Calculated properties

At the DFT (PBEsol) level, the band of the umbrella of CH3 bonded to O (3 modes per cell) at the reacting site after the step O-H* + Si(nPr)(OMe)3 → O-Si(OMe)3* + C3H8 on a-SiO2 with 4.1 surface OH sites per nm² (1.5 nm² surface cell) (remark: such values missed their lab check in r2SCAN+rVV10; one small patch, and a learned potential made the glass; the product may have lower forms) shows a harmonic vibrational frequency (intensity-weighted average) of 1410 1/cm.

According to r²SCAN+rVV10, a gain peak (mostly the antisymmetric N-H stretch of hydrogen-bonded NH2 bonded to Si) in the infrared difference spectrum (after less before, reacting groups only, field normal to the surface, 20 cm-1 line width) of the step N-H* + RuCp2 → N-Ru(C5H5)* + CpH on (0001) face of beta-Si3N4 carrying 6.0 NH2 sites and 6.0 NH sites per nm² (1.5 nm² surface cell) (remark: such values missed their lab check in r2SCAN+rVV10; the product may have lower forms) has a band position (harmonic approximation) of 3570 1/cm.